Simulation summary

Compound & Symmetry & Case & Functional & Remark & Result \\
\hline
alpha-quartz SiO$_2$ & P3$_2$21 & F$_{O}$-As$_{Si}$, lowest-energy structure taken separately for each charge & DD-r2SCAN & not checked against measurements & relaxation volume (charge -2, Fermi level at the valence band top) 11.2 Å³; relaxation volume (charge -2, Fermi level at the conduction band bottom) -30.2 Å³; slope of the formation energy with tensile biaxial strain in the (001) plane (charge -2, Fermi level at the valence band top) -86 meV/%; slope of the formation energy with tensile strain under uniaxial stress along [100] (charge -2, Fermi level at the valence band top, minimum over orientations) -73 meV/%; slope of the formation energy with tensile strain under uniaxial stress along [100] (charge -2, Fermi level at the valence band top, maximum over orientations) 6 meV/% \\
Si & - & Sb$_{Si}$-C$_{Si}$, charge 0, spin 1/2, about C3v symmetry, nucleus: Sb with 3 Si at 2.57 to 2.58 Å and 1 C at 2.58 Å, part of the defect, 2.58 Å from the atom with the most spin & HSE06 hybrid DFT & - & net f spin on the atom (in its PAW sphere) 0.002 electrons \\